Simulation summary

According to HISS, Ba6Ga5O (space group R-3c) (remark: doubtful: the average over energy may be far from the value at the Fermi level itself, and can even change the other way) has a density of states within about 0.4 eV of the Fermi level of 0.402 states/eV per atom.
According to optB88-vdW, Br_{N} in WC-type molybdenum mononitride (space group P-6m2) (5.56% Br doping) has a density of states within about 0.4 eV of the Fermi level of 0.581 states/eV per atom.
At the LDA level, elemental gallium-III shows a density of states within about 0.4 eV of the Fermi level of 0.384 states/eV per atom.
At the BEEF-vdW level, Ni_{Pt} (next to 12 Pt) in Pt7Cu (space group Fm-3m) (substituted fraction x = 1/28) shows a density of states within about 0.4 eV of the Fermi level of 1.284 states/eV per atom.
At the r2SCAN level, Sn_{As} in BaTaRuAs2 (space group I-4m2) (substituted fraction x = 1/10) shows a density of states within about 0.4 eV of the Fermi level of 0.467 states/eV per atom.
At the MGGAC level, GeSi13C2 (space group Cm) shows a density of states within about 0.4 eV of the Fermi level of 0.048 states/eV per atom.
At the MS-PBEl level, hafnium disilicide (space group C2/c) shows a density of states within about 0.4 eV of the Fermi level of 0.252 states/eV per atom.
According to r²SCAN+rVV10+SOC, Hf_{Ta} (site 3 of 3) in Ta3WO6 (space group R3) (substituted fraction x = 1/12) (remark: doubtful: the cells may differ in a second way, such as a distortion that only some of them made, so their differences needn't come from the stated change) has a density of states within about 0.4 eV of the Fermi level of 0.319 states/eV per atom.
At the PBEsol level, a neutral Y vacancy in YZnIn6 (space group P4/mmm) (32-atom cell) shows a density of states within about 0.4 eV of the Fermi level of 0.478 states/eV per atom.
At the HSE06 level, a neutral W vacancy in WPt6Ag (space group P4/mmm) (32-atom cell) shows a density of states within about 0.4 eV of the Fermi level of 0.644 states/eV per atom.
According to r2SCAN, Y substituting for Ca (15-fold site) in Ca3Cu8Ga3 (space group P-1) (1 in 6) has a density of states within about 0.4 eV of the Fermi level of 0.412 states/eV per atom.
At the PBEsol level, V_{Pt}[0] in FeIr6Pt (space group P4/mmm) (cell size N_atoms = 32) shows a density of states within about 0.4 eV of the Fermi level of 1.186 states/eV per atom, a spin polarisation near the Fermi level of 12.45 % and a largest spin moment on one atom of 2.446 μB.
At the HSE06 level, Pt_{Rh}[0] in Y2RhPt5 (space group Pbam) (cell size N_atoms = 32) shows a density of states within about 0.4 eV of the Fermi level of 0.613 states/eV per atom.
According to r2SCAN, Er_{Y} (next to 1 Ga and 7 Zn) in Y4Zn3Ga (space group R-3m) (25% Er doping) has a density of states within about 0.4 eV of the Fermi level of 0.954 states/eV per atom, a spin polarisation near the Fermi level of -29.59 %, a net spin moment of the cell of 3.008 μB and a largest spin moment on one atom of 2.792 μB.
According to r²SCAN+SOC, Al substituting for Ge in K4Au7Ge2 (space group R-3m) (1 in 4) has a density of states within about 0.4 eV of the Fermi level of 0.233 states/eV per atom.
At the r²SCAN+D3(BJ) level, Zn_{Cu} in dicalcium cuprate (space group Immm) (substituted fraction x = 1/5) shows a density of states within about 0.4 eV of the Fermi level of 0.127 states/eV per atom.
At the optPBE-vdW level, Au_{Pt} (site 1 of 4) in Pt7In3 (space group P-1) (substituted fraction x = 1/21) shows a density of states within about 0.4 eV of the Fermi level of 0.497 states/eV per atom.
According to r2SCAN, ScRu4Sn6 (space group I-42m) has a density of states within about 0.4 eV of the Fermi level of 0.571 states/eV per atom.
According to HSE06, Ga2Al4N5As (space group Cm) has a density of states within about 0.4 eV of the Fermi level of 0.021 states/eV per atom.
According to PBEsol, Pb_{Ru} (site 2 of 2) in Ru2Si (space group Pnma) (substituted fraction x = 1/16) has a density of states within about 0.4 eV of the Fermi level of 0.733 states/eV per atom.
According to SOGGA, Ti substituting for Ta (site 1 of 2) in Ta4Nb3C7 (space group R-3m) (25% Ti) has a density of states within about 0.4 eV of the Fermi level of 0.334 states/eV per atom.
At the WC level, Sn_{Co} in B2 CoGa (space group Pm-3m) (substituted fraction x = 1/16) shows a density of states within about 0.4 eV of the Fermi level of 0.572 states/eV per atom, a spin polarisation near the Fermi level of 10.12 %, a net spin moment of the cell of 5.659 μB and a largest spin moment on one atom of 0.493 μB.
At the LDA level, Sb_{Fe} in FeAl6 (space group Cmcm) (substituted fraction x = 1/4) shows a density of states within about 0.4 eV of the Fermi level of 0.421 states/eV per atom.
At the HSE06 level, La2Ir2Al2Ga (space group C2/m) shows a density of states within about 0.4 eV of the Fermi level of 0.455 states/eV per atom, a shear modulus (Hill average) of 45.55 GPa, a Young's modulus (Hill average) of 119.4 GPa, a highest zone-centre vibration of the computed cell of 325.6 cm⁻¹, a Poisson's ratio (Hill average) of 0.310 and a longitudinal speed of sound in a polycrystal of 4.295 km/s.